Computed values

r²SCAN+rVV10 gives trisodium vanadate (space group Pmn21, orthorhombic) a bulk elastic modulus of 52 GPa.
r2SCAN predicts that the (100) surface of Sr3AgZn (space group P21/m) has a WF of 2.67 eV.
a model fitted to full electron-phonon transport (PBEsol, on bands fitted to HSE06's) gives magnesium sesquicarbide (space group C2/m, monoclinic) a maximum p-type power factor (direction-averaged, from a model fitted to full matrix elements) of 7.6 μW/(cm K²).
HSE06 gives Ba3SbBO3 (space group P63/mmc) (temperature: 300) a BTE-calculated κ_latt in the direction of easiest heat flow at room temperature (DFT-HSE06) of 1.66 W m-1 K-1, a HSE06-BTE average κ_lat at room temperature with no isotope scattering of 1.62 W m-1 K-1, a 4-phonon scattering normalised by total scattering for heat-transporting modes at room temperature (phonon Boltzmann equation, HSE06 hybrid DFT) of 9.9 %, a mean free path above which phonons carry half of the heat at room temperature (Boltzmann transport, HSE06) of 25.8 nm, a lattice thermal conductivity κa at room temperature (Boltzmann transport, HSE06 hybrid functional) of 1.66 W m-1 K-1 and a κL along b at room temperature (BTE, HSE06) of 1.66 W m-1 K-1.